- Y4Rh3 (space group No. 166): DFT-r2SCAN magnetic moment 0.00 μB/atom
- HgCd7Te8 (space group F-43m): r2SCAN's bands fitted to HSE06's (with spin-orbit coupling) E_CBM − E_VBM of the bands used (HSE06+SOC) 1.00 eV